First-principles data

Co3Rh4Pt (P63/mmc) was studied in r2SCAN, where its maximum local moment m_max equals 2.23 Bohr magnetons, its saturation magnetic polarisation J_s equals 1.03 T, its unsigned degree of spin polarisation at E_F equals 29 % and its energy advantage of parallel spin alignment over the best alternative arrangement equals 45.9 meV per magnetic atom.
ZrSc4N2 (No. 194) was studied in r2SCAN, where its volume per atom equals 16.9 Å3/atom.
FeMgCaTe3 (No. 99) was studied in r2SCAN, where its theoretical density equals 4.85 g/cm3, its energy above the lowest-energy combination of other phases equals 311 meV atom⁻¹ and its cohesive energy of the solid equals 3.27 eV atom⁻¹.
Within r2SCAN, InMgN (No. 166) is found to have a net magnetic moment μ of 0.00 Bohr magnetons per atom.
ZnCoMn2 (No. 136) was studied in r2SCAN, where its formation energy equals -0.09 eV atom⁻¹.
SnCdAs (No. 166) (pair: Cd Sn) was studied in PET-MAD, in a cluster expansion on structures that the potential relaxed and DFT didn't (remark: or higher), where its critical temperature for disordering predicted by a machine-learned interatomic potential's cluster expansion equals 4000 K and its T for full site disorder (MLIP-based CE) equals 4000 K.
Ta2SiO7 (No. 65) was studied in r²SCAN+rVV10, where its formation energy equals -2.91 eV atom⁻¹.
Within r2SCAN, Tc2In2O7 (No. 227) is found to have a shear modulus of 89 GPa and a Young modulus of 234 GPa.
Ga3Fe3Ge4 (No. 229) was studied in r2SCAN, where its calculated bandgap equals 0.00 eV.
NbAu2SbO6 (111) (No. 12) was studied in r2SCAN (remark: perhaps lowered by a distortion), where its surface energy σ equals 0.83 J/m2.
Within r²SCAN+rVV10, BiRuO5 (P-1) is found to have a volume per atom of 13.9 Å3/atom.
Within r²SCAN+rVV10, NH4Cu2F5·NH3 (010) (No. 9) is found to have a surface energy σ of 0.47 J/m2.